First-principles data

Calculations on S trapped at a vacancy in molybdenum (Mo) in Im-3m (S at a site neighboring 13 Mo) with r2SCAN yield a d_min(S-Mo) of 2.53 Å and a S offset from the closest perfect-lattice Mo position (a vacancy) of 0.33 Å.